Task: estimate the rev-vdW-DF2//r2SCAN+rVV10 result for the reaction HF(g) → F(surface) + 1/2 H2(g) on F-adsorbed W(110) (θ = 14.2 F/nm², initially adsorbate-free surface) (simulation cell with a 0.85 nm² cross-section parallel to the surface) (remark: r2SCAN+rVV10 missed its lab check).
Answer: average reaction energy from zero to this coverage -1.14 eV

Task: estimate the r2SCAN+rVV10 result for P21/c-phase Hf0.5Zr0.5O2 with 6.25% of cation sites Al, 6.25% of cation sites Sc and 3.12% of O sites vacant to compensate charge (unstressed, disorder represented by a single Hf14Zr14Al2Sc2O62 quasirandom cell).
Answer: average Born effective charge of Al 3.38 e, average Born effective charge of Hf 5.11 e, average Born effective charge of Zr 5.18 e, average Born effective charge of Sc 3.96 e and average Born effective charge of O -2.56 e

Task: estimate the r2SCAN+rVV10 result for B-doped wurtzite Ga0.75Sc0.25N with B on 16.7% of cation sites (0 GPa, one Ga28Sc12B8N48 quasirandom supercell, lowest of the unconstrained ferroelectric switching paths found, 48 formula units) (remark: not checked against measurements).
Answer: energy barrier for polarization reversal 36.1 meV per formula unit

Task: estimate the TASK on r2SCAN geometries result for the I2 stacking fault on (0001) in BeO in P63mc (under 2% compressive biaxial strain in the plane, repeated every 48 Å) (remark: not checked against measurements).
Answer: computed BGN 0.355 eV, valence band maximum relative to that of the perfect crystal 0.057 eV and conduction band offset relative to the perfect crystal (positive upward) -0.298 eV

Task: estimate the r2SCAN+rVV10 result for a free-standing (100) film of 5 cation layers cut from body-centred tetragonal (P42/mnm) GaN (Miller indices referred to a 5.5 × 5.5 × 3.2 Å cell, clean surface) (remark: this method missed its lab check).
Answer: deviation of the cation interplanar spacing d_1,2 from its bulk value (planes indexed from the surface, averaged over the two film surfaces) -4.3 % and deviation of the cation interplanar spacing d_2,3 from its bulk value (planes indexed from the surface, averaged over the two film surfaces) -1.1 %

Q: What does ωB97M-V//ωB97X-D3(BJ) give for the gas-phase dissociative electron attachment e⁻ + Ir(PMe3) → Ir⁻ + PMe3 (remark: not checked against measurements)?
A: The thermochemical onset at 0 K is 1.15 eV.

Q: What does r2SCAN+rVV10 give for TiCl4 on O-terminated TiN(111), with 1 ML O in the next-layer N sites and 1/3 of the O atoms capped by H (molecular adsorbate, areal density 1.08 nm⁻²) (remark: an idealized termination)?
A: The deformation energy of the substrate is 0.72 eV, the deformation energy of the adsorbate is 2.78 eV, the interaction term of the adsorption energy, with adsorbate and surface in their deformed geometries is -4.42 eV, the non-local van der Waals contribution to the adsorption energy is -0.55 eV, the ΔE_ZPE on adsorption is 0.03 eV and the maximum adsorbate vibrational wavenumber (harmonic approximation) is 567 cm^-1.

Task: estimate the PBE0-D3(BJ)/SMD//B3LYP-D4 result for the aqueous cleavage of the Sn-O bond of Sn(OH)2F-OSn(OH)3 (a cluster model of SnO2) by F⁻ (3 further explicit waters, etchant at 1 mol/L, a path on which the metal first binds the new group) (remark: this method missed its lab check; the change with temperature is unreliable; the metal has fewer neighbors than in many solids, so may react far more easily than its film; the metal may hold too few waters; ωB97M-V's barriers on metals are below measured ones; forms with a further bridge, which can be much lower, were left out).
Answer: common logarithm of the transition-state theory (TST) rate per bond per second in 1 molar etchant at 80 °C 5.4